DFT results

Task: estimate the r2SCAN+rVV10 result for monoclinic Cs1 S8 Tl2 U3 (space group Cm).
Answer: net spin moment 0.36 μ_B/atom

Task: estimate the r2SCAN+U result for monoclinic F2 Li3 O4 V2 (space group P2_1/m).
Answer: net spin moment 0.27 μ_B/atom

Q: What does DFT-r2SCAN give for orthorhombic Cs1 F6 Ru1 Zn1 (space group Imma)?
A: The net spin moment is 0.00 μ_B/atom.

Task: estimate the DFT-r2SCAN result for tetragonal In1 Y2 Zr1 (space group P4/mmm).
Answer: net spin moment 0.00 μ_B/atom

Task: estimate the r2SCAN+rVV10 result for NaAg2ZnBr6 (space group C2/c).
Answer: net spin moment 0.10 μ_B/atom

Q: What does DFT-r2SCAN give for tetragonal Al1 Ga2 Sc5 (space group I4/mcm)?
A: The net spin moment is 0.10 μ_B/atom.

Q: What does DFT-r2SCAN give for V7W (space group R-3m)?
A: The net spin moment is 0.00 μ_B/atom.

Q: What does r2SCAN+rVV10 give for rhombohedral Ag2 Na1 Np3 S8 (space group R3m)?
A: The net spin moment is 0.00 μ_B/atom.

Task: estimate the r2SCAN+rVV10 result for monoclinic Cl12 Cu1 Mg5 (space group C2/m).
Answer: net spin moment 0.06 μ_B/atom

Q: What does DFT-r2SCAN give for Ca2Tc3O8 (space group C2/m)?
A: The net spin moment is 0.00 μ_B/atom.

Q: What does r2SCAN+U give for monoclinic Ni1 O6 Pa1 Zn2 (space group C2/c)?
A: The net spin moment is 0.10 μ_B/atom.

Task: estimate the DFT-r2SCAN result for TiV2S4 (space group C2/m).
Answer: net spin moment 0.00 μ_B/atom

Q: What does DFT-r2SCAN give for orthorhombic Ag2 Ba6 In1 (space group Immm)?
A: The net spin moment is 0.01 μ_B/atom.

Task: estimate the DFT-r2SCAN result for Y4CoTe (space group Pnma).
Answer: net spin moment 0.00 μ_B/atom

Task: estimate the DFT-r2SCAN result for monoclinic Hf2 Sc3 (space group C2/c).
Answer: net spin moment 0.11 μ_B/atom

Q: What does DFT-r2SCAN give for tetragonal F2 Fe1 Sn2 Te2 (space group P-4m2)?
A: The net spin moment is 0.00 μ_B/atom.